Computed values

Task: estimate the HSE06-D3(BJ)//r2SCAN+rVV10 result for the reaction H* + H* → H2(g) (recombinative desorption) at the two atoms of one dimer (Si-H and C-H) on clean Si(001)-(2×1) apart from the reaction site (surface cell area 2.36 nm²) (remark: r2SCAN+rVV10 missed its lab check on barriers).
Answer: activation energy barrier (Ea) 2.81 eV and activation energy of the reverse reaction starting from the adsorbed products 0.60 eV